Computed values

Q: What does DFT-r2SCAN give for the point defect V_{Tc}^{0} in cubic LiTcF6 (space group Fm-3m) (32 atoms per supercell, pure elements as reference)?
A: The ΔEf is 17.76 eV.

Q: What does SOGGA give for the point defect S_{W}^{0} in trigonal NbWMoS6 (space group P3m1) (36 atoms per supercell, pure elements as reference) (remark: doubtful: it includes the strain energy of another functional's geometry)?
A: The ΔEf is 5.94 eV.

Q: What does SCAN give for the point defect V_{Ca}^{0} in tetragonal CaGa3Al (space group I4mm) (25 atoms per supercell, pure elements as reference) (remark: doubtful: it includes the strain energy of another functional's geometry)?
A: The ΔEf is 2.65 eV.

Task: estimate the DFT-PBEsol result for the point defect H_{i}^{0} in trigonal Ba2SrAg6 (space group P-31m) (27 atoms per supercell, pure elements as reference).
Answer: ΔEf -0.04 eV

Q: What does r2SCAN+SOC give for the point defect V_{W}^{0} (site 1 of 5) in orthorhombic W5Mo3 (space group Pmm2) (in the tungsten-rich limit, using a cell of 32 atoms) (remark: doubtful: it includes the strain energy of another functional's geometry)?
A: The ΔEf is 3.56 eV.

Q: What does PET-OMat-S (machine-learned potential) give for a neutral Ru interstitial in La9Ru4In5 (space group I4/mmm) (36-atom cell, from the pure elements)?
A: The ΔEf is 0.60 eV.

Task: estimate the PET-OMat-S (machine-learned potential) result for the point defect Ga_{Cu}^{0} (8-fold site) in orthorhombic YCu4Ga (space group Cmmm) (36 atoms per supercell, pure elements as reference).
Answer: ΔEf -0.39 eV

Task: estimate the DFT-HSE06 result for a neutral Zr vacancy (5-fold site) in Zr2Ti5NiSi8 (space group Pm) (32-atom cell, from the pure elements) (remark: doubtful: it includes the strain energy of another functional's geometry).
Answer: ΔEf 3.80 eV

Task: estimate the DFT-HSE06 result for the point defect V_{Ag}^{0} in monoclinic La2AgSi (space group P2_1/m) (32 atoms per supercell, pure elements as reference) (remark: doubtful: it includes the strain energy of another functional's geometry).
Answer: ΔEf 0.82 eV

Task: estimate the DFT-r2SCAN result for the point defect V_{Hf}^{0} (next to 6 N) in rhombohedral Hf3Ti2C2N3 (space group R-3m) (40 atoms per supercell, pure elements as reference).
Answer: ΔEf 2.26 eV

Task: estimate the DFT-PBEsol result for the point defect V_{Cr}^{0} in monoclinic KGaCr2O8 (space group C2/m) (36 atoms per supercell, pure elements as reference).
Answer: ΔEf 10.45 eV

Q: What does r2SCAN+D3(BJ) give for a neutral Mg vacancy (site 3 of 3) in CaMg6Cu6 (space group C2/m) (26-atom cell, from the pure elements) (remark: doubtful: it includes the strain energy of another functional's geometry)?
A: The ΔEf is 1.28 eV.